Relaxed structures from a DFT study of S on C's site next to a vacancy of C in SiC (P63mc); 4H polytype

They can include metastable forms, forms that only their symmetry keeps from distorting, and reference structures, such as a clean host or a free molecule. Many lattices were held, and may come from another functional. Learned potentials proposed many of the starting structures, and made any amorphous part.

A supercell with the defect (46 C, 1 S and 48 Si atoms), relaxed in r2SCAN:
95
Lattice="9.2337 5.3311 0 -9.2337 5.3311 0 0 5.3311 10.0772" pbc="T T T"
Si -6.102 5.312 0.004
Si 3.039 5.332 0.01
Si -4.567 7.997 0.003
Si -1.547 8.057 0
Si 1.535 8.063 0.003
Si 0.019 0.113 0.09
Si 1.747 2.557 0.077
Si 6.04 5.389 0.088
Si -0.016 5.552 0.067
C -1.544 2.554 1.855
C 1.553 2.644 1.916
C -6.141 5.309 1.896
C -3.067 5.289 1.87
C -0.007 5.318 1.899
C 3.066 5.31 1.897
C -4.617 7.969 1.891
C -1.54 7.991 1.885
C 1.545 7.984 1.891
C 4.622 7.972 1.883
C 6.101 5.284 1.966
C 0.039 10.629 1.963
Si -0.016 1.751 2.529
Si -4.604 4.412 2.517
Si -1.549 4.353 2.466
Si 1.541 4.433 2.531
Si -6.138 7.074 2.546
Si -3.073 7.074 2.499
Si -0.001 7.11 2.526
Si 3.089 7.092 2.513
Si 6.16 7.078 2.534
Si -1.547 9.773 2.518
Si 1.559 9.751 2.542
Si 4.596 4.404 2.556
C -1.539 4.43 4.391
C 1.532 4.445 4.421
C -6.161 7.097 4.428
C -3.086 7.098 4.385
C 0.001 7.109 4.401
C 3.091 7.095 4.407
C 6.15 7.104 4.432
C -4.634 9.754 4.44
C -1.542 9.79 4.391
C 1.552 9.76 4.427
C 4.618 9.766 4.413
C 0.007 12.452 4.421
Si -3.074 5.329 5.028
Si -0.016 5.335 5.04
Si 3.075 5.326 5.048
Si -7.698 8.003 5.049
Si -4.621 7.982 5.044
Si -1.556 8.01 4.964
Si 1.557 7.98 5.009
Si 4.622 7.995 5.045
Si 7.691 7.999 5.039
Si -3.086 10.66 5.037
Si 0.002 10.68 4.996
Si 3.081 10.653 5.046
C -1.556 8.059 6.801
C -0.017 5.37 6.941
C -4.623 7.991 6.918
C 1.553 7.991 6.898
C 4.619 8.012 6.937
C -6.155 10.674 6.932
C -3.081 10.672 6.926
C -0.002 10.703 6.891
C 3.063 10.668 6.934
C 6.148 10.69 6.915
C -1.542 13.352 6.933
C 1.529 13.355 6.938
Si -0.004 8.908 7.287
Si -3.086 8.887 7.548
Si -1.551 11.574 7.543
Si 1.532 11.579 7.548
Si 1.539 6.22 7.563
Si -1.57 6.341 7.551
Si -6.151 8.896 7.558
Si 3.081 8.894 7.552
Si 6.159 8.928 7.559
Si -4.609 11.56 7.561
Si 4.603 11.554 7.565
Si -0.016 14.263 7.571
C -3.053 8.777 9.41
S -0.065 8.823 9.447
C 4.513 11.54 9.449
C -1.556 11.588 9.444
C 1.615 6.203 9.461
C -6.148 8.891 9.451
C 3.112 8.886 9.454
C 6.168 8.949 9.457
C -4.565 11.535 9.455
C 1.514 11.596 9.451
C -0.02 14.296 9.467
Si -1.724 7.103 9.888
Si -3.042 10.568 10.058
Si 4.624 13.311 10.059

A supercell with the defect (46 C, 1 S and 48 Si atoms), relaxed in HSE06:
95
Lattice="9.2337 5.3311 0 -9.2337 5.3311 0 0 5.3311 10.0772" pbc="T T T"
Si -6.102 5.312 0.003
Si 3.038 5.332 0.009
Si -4.566 7.998 0.002
Si 1.535 8.065 0.002
Si 0.016 0.117 0.09
Si 1.748 2.556 0.077
Si 6.038 5.39 0.09
Si -0.016 5.554 0.067
C -1.544 2.554 1.848
C 1.553 2.643 1.916
C -6.141 5.309 1.896
C -3.067 5.288 1.87
C -0.008 5.318 1.899
C 3.066 5.309 1.897
C -4.618 7.969 1.89
C -1.54 7.99 1.885
C 1.545 7.983 1.891
C 4.623 7.971 1.882
C 6.1 5.283 1.967
C 0.038 10.628 1.964
Si -0.016 1.75 2.528
Si -4.604 4.411 2.517
Si -1.549 4.352 2.466
Si 1.54 4.433 2.532
Si -6.138 7.074 2.546
Si -3.074 7.073 2.498
Si -0.001 7.109 2.526
Si 3.089 7.09 2.512
Si 6.159 7.076 2.533
Si -1.547 9.772 2.517
Si 1.559 9.75 2.542
Si 4.595 4.403 2.557
C -1.539 4.429 4.39
C 1.531 4.445 4.421
C -6.161 7.096 4.428
C -3.087 7.097 4.384
C 0.002 7.108 4.401
C 3.091 7.094 4.407
C 6.151 7.103 4.432
C -4.634 9.753 4.441
C -1.542 9.79 4.391
C 1.552 9.76 4.428
C 4.618 9.765 4.413
C 0.006 12.452 4.42
Si -3.074 5.328 5.027
Si -0.017 5.335 5.04
Si 3.075 5.325 5.048
Si -7.698 8.003 5.048
Si -4.621 7.981 5.044
Si -1.556 8.009 4.962
Si 1.558 7.979 5.008
Si 4.622 7.995 5.045
Si 7.691 7.999 5.039
Si -3.086 10.659 5.037
Si 0.002 10.68 4.994
Si 3.082 10.652 5.046
C -1.556 8.059 6.8
C -0.019 5.371 6.941
C -4.623 7.991 6.919
C 1.554 7.99 6.898
C 4.619 8.011 6.937
C -6.155 10.674 6.932
C -3.081 10.67 6.927
C -0.002 10.703 6.89
C 3.063 10.668 6.934
C 6.148 10.69 6.914
C -1.541 13.351 6.933
C 1.529 13.355 6.938
Si -0.004 8.907 7.284
Si -3.083 8.884 7.548
Si -1.551 11.574 7.543
Si 1.532 11.579 7.548
Si 1.538 6.22 7.563
Si -1.572 6.343 7.553
Si -6.151 8.896 7.558
Si 3.081 8.894 7.552
Si 6.159 8.929 7.558
Si -4.609 11.559 7.561
Si 4.604 11.553 7.564
Si -0.015 14.264 7.572
C -3.045 8.77 9.413
S -0.062 8.825 9.446
C 4.511 11.539 9.448
C -1.556 11.588 9.444
C 1.614 6.202 9.461
C -6.146 8.891 9.451
C 3.113 8.886 9.453
C 6.169 8.952 9.457
C -4.564 11.534 9.455
C 1.514 11.597 9.45
C -0.02 14.298 9.468
Si -1.736 7.119 9.905
Si -3.041 10.567 10.057
Si 4.625 13.309 10.058
Si -1.547 13.389 10.076

A supercell with the defect (46 C, 1 S and 48 Si atoms), relaxed in PBEsol:
95
Lattice="9.2337 5.3311 0 -9.2337 5.3311 0 0 5.3311 10.0772" pbc="T T T"
Si -6.103 5.313 0.003
Si 3.038 5.33 0.008
Si -4.564 8 0.001
Si 1.535 8.068 0.002
Si 0.003 0.12 0.085
Si 1.747 2.554 0.077
Si 6.049 5.397 0.085
Si -0.015 5.556 0.068
C -1.545 2.557 1.836
C 1.551 2.642 1.918
C -6.142 5.308 1.896
C -3.067 5.289 1.869
C -0.008 5.316 1.901
C 3.067 5.308 1.896
C -4.618 7.968 1.889
C -1.54 7.989 1.884
C 1.545 7.982 1.89
C 4.623 7.97 1.881
C 6.102 5.281 1.965
C 0.037 10.627 1.962
Si -0.016 1.75 2.526
Si -4.605 4.41 2.517
Si -1.549 4.352 2.465
Si 1.54 4.431 2.532
Si -6.138 7.073 2.545
Si -3.074 7.073 2.497
Si -0.001 7.108 2.526
Si 3.089 7.089 2.512
Si 6.158 7.075 2.532
Si 1.559 9.748 2.541
Si -1.547 9.771 2.516
Si 4.594 4.401 2.556
C -1.539 4.427 4.387
C 1.531 4.445 4.421
C -6.161 7.096 4.428
C -3.087 7.096 4.383
C 0.002 7.107 4.402
C 3.092 7.093 4.406
C 6.152 7.103 4.43
C -4.634 9.752 4.44
C -1.542 9.788 4.392
C 1.552 9.758 4.428
C 4.618 9.764 4.411
C 0.005 12.453 4.417
Si -3.072 5.327 5.027
Si -0.018 5.334 5.042
Si 3.075 5.325 5.048
Si -7.698 8.003 5.048
Si -4.62 7.98 5.044
Si -1.555 8.006 4.964
Si 1.558 7.979 5.009
Si 4.623 7.994 5.044
Si 7.692 7.998 5.038
Si -3.086 10.657 5.036
Si 0.002 10.678 4.994
Si 3.082 10.651 5.046
C -1.557 8.052 6.805
C -0.021 5.369 6.942
C -4.621 7.99 6.92
C 1.556 7.988 6.899
C 4.62 8.01 6.936
C -6.156 10.673 6.932
C -3.081 10.668 6.927
C -0.001 10.704 6.89
C 3.064 10.667 6.933
C 6.149 10.688 6.912
C -1.541 13.35 6.931
C 1.53 13.355 6.937
Si -0.004 8.906 7.285
Si -3.081 8.882 7.549
Si -1.551 11.573 7.542
Si 1.533 11.578 7.547
Si 1.537 6.218 7.563
Si -1.573 6.334 7.566
Si -6.15 8.895 7.556
Si 3.081 8.893 7.551
Si 6.16 8.928 7.556
Si -4.61 11.559 7.56
Si 4.605 11.552 7.563
Si -0.015 14.262 7.571
C -3.033 8.766 9.419
C 4.515 11.537 9.445
C -1.559 11.588 9.443
C 1.517 11.6 9.449
C 1.608 6.198 9.459
S -0.075 8.817 9.452
C -6.142 8.892 9.45
C 3.113 8.886 9.451
C 6.173 8.956 9.455
C -4.561 11.535 9.454
C -0.021 14.3 9.466
Si -1.744 7.16 9.927
Si -3.04 10.567 10.057
Si 4.626 13.306 10.059
Si -1.545 13.388 10.075

A supercell with the defect (46 C, 1 S and 48 Si atoms), relaxed in RPBE:
95
Lattice="9.2337 5.3311 0 -9.2337 5.3311 0 0 5.3311 10.0772" pbc="T T T"
Si -6.103 5.313 0.004
Si 3.038 5.33 0.009
Si -4.565 7.999 0.001
Si 1.534 8.068 0.002
Si 0.001 0.121 0.083
Si 1.747 2.554 0.077
Si 6.051 5.396 0.084
Si -0.016 5.555 0.068
C -1.545 2.557 1.836
C 1.551 2.643 1.919
C -6.141 5.308 1.896
C -3.067 5.288 1.869
C -0.009 5.315 1.902
C 3.066 5.308 1.896
C -4.618 7.968 1.889
C -1.54 7.988 1.885
C 1.545 7.982 1.89
C 4.623 7.97 1.881
C 6.102 5.281 1.965
C 0.036 10.627 1.961
Si -0.017 1.75 2.525
Si -4.604 4.41 2.517
Si -1.549 4.351 2.466
Si 1.54 4.432 2.533
Si -6.138 7.073 2.546
Si -3.074 7.072 2.498
Si -0.001 7.108 2.526
Si 3.089 7.09 2.512
Si 6.16 7.076 2.531
Si 1.559 9.749 2.54
Si -1.547 9.771 2.516
Si 4.594 4.401 2.555
C -1.539 4.428 4.387
C 1.531 4.445 4.422
C -6.161 7.096 4.428
C -3.087 7.096 4.384
C 0.002 7.107 4.402
C 3.092 7.094 4.406
C 6.152 7.103 4.429
C -4.634 9.753 4.44
C -1.542 9.788 4.392
C 1.552 9.759 4.427
C 4.619 9.765 4.412
C 0.005 12.453 4.417
Si -3.072 5.328 5.028
Si -0.019 5.334 5.043
Si 3.074 5.325 5.048
Si -7.698 8.003 5.048
Si -4.62 7.981 5.044
Si -1.555 8.006 4.964
Si 1.557 7.979 5.008
Si 4.623 7.995 5.044
Si 7.692 7.998 5.038
Si -3.086 10.658 5.036
Si 0.002 10.678 4.994
Si 3.082 10.652 5.046
C -1.557 8.053 6.805
C -0.022 5.37 6.944
C -4.621 7.99 6.92
C 1.556 7.988 6.899
C 4.62 8.01 6.937
C -6.156 10.674 6.932
C -3.081 10.668 6.927
C -0.001 10.705 6.891
C 3.064 10.668 6.933
C 6.15 10.689 6.915
C -1.541 13.35 6.931
C 1.529 13.355 6.938
Si -0.003 8.906 7.284
Si -1.552 11.573 7.542
Si 1.533 11.579 7.548
Si 1.536 6.218 7.563
Si -1.573 6.337 7.571
Si -6.15 8.896 7.557
Si -3.082 8.883 7.55
Si 3.081 8.894 7.551
Si 6.16 8.927 7.557
Si -4.61 11.559 7.561
Si 4.606 11.552 7.564
Si -0.016 14.263 7.571
C -3.034 8.767 9.418
C 4.515 11.537 9.446
C -1.559 11.588 9.443
C 1.517 11.599 9.449
C 1.608 6.198 9.459
S -0.073 8.819 9.451
C -6.143 8.891 9.451
C 3.113 8.886 9.451
C 6.172 8.955 9.455
C -4.562 11.535 9.454
C -0.022 14.301 9.466
Si -1.737 7.145 9.914
Si -3.041 10.566 10.057
Si 4.628 13.307 10.059
Si -1.546 13.388 10.075
